Calculated properties

Crystal & Space group & Case & Functional & Remark & Result \\
\hline
alpha-alumina & #167 & Ca_Al–Ca_Al, ground-state structure at each charge state q & HSE06 hybrid DFT & the supercell may bias an open shell's anisotropy; not checked against measurements & defect level E(0/-1) − Ev, hydrostatic strain with ΔV/V₀ = -1.5% 1.462 eV; defect level E(0/-1) − Ev, hydrostatic strain with ΔV/V₀ = +1.5% 1.526 eV; thermodynamic transition level ε(0/-1) relative to the valence band maximum under -2% biaxial strain in the (001) plane 1.400 eV; thermodynamic transition level ε(0/-1) relative to the valence band maximum under +2% biaxial strain in the (001) plane 1.393 eV; ε(0/-1) − E_VBM for the lowest-energy orientation under [100] uniaxial stress at -1% strain 1.486 eV; ε(0/-1) − E_VBM for the lowest-energy orientation under [100] uniaxial stress at +1% strain 1.480 eV \\
clean Ge(001)-2×1 & - & reaction SiH3CH3(g) → SiH2CH3* + H* (dissociative adsorption; SiH2CH3 goes to the P atom and H to the Ge atom) at the two atoms of one dimer (bare Ge and bare P), 2.56 nm² cell & transition-state theory on HSE06-D3(BJ)//r²SCAN+rVV10 & r2SCAN+rVV10 missed its lab check on barriers; its electronic state is in doubt & common logarithm of the barrier-crossing frequency per free site, in s⁻¹, from the gas at 1 Torr and 300 °C 2.2; common logarithm of the barrier-crossing frequency per free site, in s⁻¹, from the gas at 1 Torr and 400 °C 2.1; common logarithm of the barrier-crossing frequency per free site, in s⁻¹, from the gas at 1 Torr and 500 °C 2.0 \\
diamond cubic Si & Fd-3m & Au on Si's site next to Se on Si's site, net spin 1 μB at charge 0 and 0 μB at charge -1 & r2SCAN meta-GGA & the carrier changes its orbital on the way; such barriers missed their lab check, and real ones can be far lower & classical barrier for electron capture at charge state 0 (configuration-coordinate diagram) 0.03 eV; nonradiative electron capture barrier in the Marcus approximation, charge state 0 before capture 0.02 eV; Marcus barrier for valence-band hole capture by the -1 charge state 1.04 eV \\
zinc blende gallium phosphide & - & Si_P, charge -1, atom: Ga with 1 Si at 2.35 Å and 3 P at 2.37 Å, 2.3 Å from the defect & PBEsol ΔSCF on r²SCAN geometries & such values missed their lab check, which had only other elements; one k-point can split like atoms by about 0.3 eV & Ga 2p XPS chemical shift relative to the defect-free host -0.69 eV \\
beta-gallium oxide & #12 & C_O–Ti_Ga, charge 0, spin 1/2, on the Ga site with 6 O at a mean 2.00 Å and the O site with 3 Ga at a mean 1.87 Å, about Cs symmetry, nucleus: O with 2 Ga at 1.85 to 2.00 Å and 1 Ti at 1.92 Å, 2.89 Å from the atom with the most spin, mean of 2 alike & r²SCAN on HSE06 geometries & this charge is never the stable one; the sign means little, as η is near 1 & e²qQ/h for ¹⁷O 3.57 MHz \\
glassy ZnSnO3 & - & reaction Zn-O + NH3 → Zn-NH2 + H-O of one molecule with one Zn-O bond, one representative bond, r = 2.1 Å, attacked atom Zn (neighbors O ×6), leaving atom O (neighbors Zn ×3, Sn ×1, angles to the bond 89°/107°/148°) & PBE0-D3(BJ) on r²SCAN+rVV10 geometries & the same calculation in r2SCAN+rVV10 missed its lab check on reaction energies; a learned potential made the glass; other bonds change too; the search is unsure in glasses with a metal; the energy may include a settling of the glass & net reaction energy E_rxn (reference: molecule in vacuum and empty glass matrix, negative values favorable) 1.31 eV \\
cubic scandium oxide & #206 & Sr_Sc, 8a site, CN = 6 (O), d_avg = 2.12 Å & r²SCAN with HSE06 band edges & this method missed its lab check & highest stable charge state 1 e \\
monoclinic (P21/c) HfO2 with Gd on 12.5% of the cation sites and F on 6.25% of the anion sites & - & stress-free, one quasi-random Hf28Gd4O60F4 cell & r²SCAN+rVV10 & - & Z*(Gd), mean 3.95 e; Z*(Hf), mean 5.08 e; Z*(O), mean -2.53 e; Z*(F), mean -1.52 e \\
γ-polytype InSe (R3m) where P occupies 6.25% of the Se sites, dopant density 1.1 × 10²¹ cm⁻³ & - & bulk layered crystal, periodic array of neutral dopants, site beside 3 In (in its layer's lower half, along z), at the undoped r2SCAN+rVV10 lattice, site symmetry 3m & r²SCAN on r²SCAN+rVV10 geometries & not checked against measurements; another form is close in energy, and other methods may prefer it & (E_VBM − EF)_SOC − (E_VBM − EF)_noSOC for the rigid-band pristine host with the same number of holes 0.014 eV \\
α-cristobalite SiO2(101) surface with 4.9 single silanol groups per nm² & - & band of the free N-H stretch of hydrogen-bonded NH2 bonded to Mo (one mode per cell) at the reacting site after the step O-MoOCl3* + NH3 → O-MoOCl2(NH2)* + HCl (earlier: MoOCl4 binds at O-H and loses Cl as HCl), 1.6 nm² surface cell & DFT (PBEsol) & such values missed their lab check in r2SCAN+rVV10; the product may have lower forms & harmonic wavenumber 3455 cm^-1 \\
thallium-doped Si3Ge (P-4m2) with [Tl_Si] = 1.5×10²¹ cm⁻³ (4.17% of that sublattice) & - & ordered alloy, periodic array of neutral dopants, site beside 2 Si and 2 Ge, at the undoped r2SCAN lattice, a competing form, moved to the site beside 4 Si, site symmetry -42m & r2SCAN meta-GGA & not checked against measurements & ΔE relative to the preferred form with site symmetry mm2 0.14 eV; average bond length around Tl 2.533 Å; magnitude of the Tl off-centring from the lattice site 0.00 Å \\
a shorted capacitor of tetragonal (P4mm) BaTiO3 (001) on SrO-ended SrRuO3(001) and under Pt(001) & - & 17 cation planes thick, ending in TiO2, cubic perovskite SrRuO3 and fcc Pt strained to fit the film, abrupt single-domain model, polarized away from the top interface, reached by spontaneous reversal from the opposite polarity, at the interface that the polarization points toward & r²SCAN+rVV10 & not checked against measurements & density of atomic contacts across the interface between film-side Ti and electrode-side O 6.4 per nm²; closest Ti(film)···O(electrode) contact 1.82 Å; mean interfacial bond length between film Ti and electrode O 1.82 Å; density of atomic contacts across the interface between film-side O and electrode-side Sr 25.4 per nm²; closest O(film)···Sr(electrode) contact 2.84 Å; mean interfacial bond length between film O and electrode Sr 2.84 Å \\